Calculations on Tl2FePuO8 (space group P-1) with HSE06 yield a calculated band gap of 1.4 eV.

With HSE06, we obtain for C16H15NO4S (space group P-1) a calculated band gap of 4.0 eV.

Calculations on Sr3InGaSi2 (space group Imm2) with HSE06 yield a calculated band gap of 0.0 eV.

With HSE06, we obtain for AgCrBr4 (space group P2/m) a calculated band gap of 1.7 eV.